Task: estimate the HSE06 (relaxed in HSE06) result for N on O's site in amorphous InGaZnO4 of low density (4.75 g/cm³) (at an O site originally bonded to Zn at 1.95 Å, Zn at 2.00 Å, Zn at 2.05 Å, In at 2.06 Å) (remark: a learned potential made the glass; not checked against measurements, and a related check on crystals missed; one site in one model).
Answer: (+/0) CTL below the CBM 0.71 eV, (0/−) CTL below the CBM 0.87 eV, (+/−) CTL above the VBM 1.85 eV, (+/0) CTL above the VBM 1.93 eV and (0/−) CTL above the VBM 1.77 eV